When a two-dimensional structure of VSe2 (+1.6% biaxial strain in its plane) is calculated with PBE (remark: not the ground state), the calculated energy band gap is 0.00 eV.
When Nb2O5 [Pmmn] (-2% biaxial strain in the (010) plane) is calculated with PBEsol, the total energy per atom referenced to zero strain is 10.08 meV per atom and the average in-plane stress (tensile positive) is -5.802 GPa.
When Zn2Cd3BeS6 [P3m1] is calculated with LDA (remark: doubtful: it includes the strain energy of another functional's geometry), the formation energy from the elements is -0.75 eV per atom.
We ran SevenNet-0 (machine-learned potential) on Al3NAs2 [Imm2] and found that its mean atomic volume is 18.2 Å³/atom.
When a sheet of ZrSnSe4 (-1.5% biaxial strain in its plane) is calculated with HSE06, the ionisation energy is 6.26 eV.
When WNb3O8 [Cmmm] (at 9 GPa) is calculated with r2SCAN, the calculated energy band gap is 0.00 eV.
When RuMoSi [P-62m] is calculated with WC (remark: doubtful: it includes the strain energy of another functional's geometry), the formation energy from the elements is -0.36 eV per atom.
When K5PS4Cl2 [Amm2] (on the lattice of Ag5PS4Cl2) is calculated with PBEsol (remark: without LO-TO splitting), the highest-frequency Γ mode without LO–TO splitting is 647 1/cm.
We ran MACE-MPA-0 (machine-learned potential) on a two-dimensional structure of ordered Zr0.5Ti0.5SnS4 (-3% biaxial strain in its plane) and found that its total energy per atom referenced to zero strain is 20.14 meV per atom and its mean in-plane stress (σxx + σyy)/2 (negative in compression) is -2.910 N/m.
We ran LDA on InGaAl4N6 [Cm] and found that its mean atomic volume is 11.1 Å³/atom.
When SiC [P3m1] is calculated with PBE, the harmonic mean of the directional hole effective masses is 0.578 m_0. In experiments on SiC (phase not stated), the hole mass is 1 m_e (mean value).
When PtNi3Al4 [P4/mmm] is calculated with r2SCAN, the calculated energy band gap is 0.00 eV.